Calculated properties

Formula & Symmetry & Theory & Electron effective mass m* [mₑ] \\
\hline
SbO(PO4) & P212121 & r²SCAN & 0.51 \\
BaLaAgS3 & Pnma & r2SCAN+rVV10 & 0.83 \\
Ag4MgF6 & P4/mnc & r²SCAN & 0.47 \\
ordered In0.5Ga0.5F2 & C2/c & r²SCAN & 0.69 \\
In3CrF6 & P4/mnc & r2SCAN+U & 0.48 \\
HfZr2N4 & Cmcm & r²SCAN & 0.43 \\
KNbPSe5 & C2/m & r2SCAN+rVV10 & 1.30 \\
BaMn2Fe4O11 & Cc & r2SCAN+U & 5.80 \\